First-principles data

Calculations on MgAgCl3 in R-3 (+1.5% biaxial strain in the (0001) plane) with PBEsol yield a V/N of 21.7 Å^3/atom.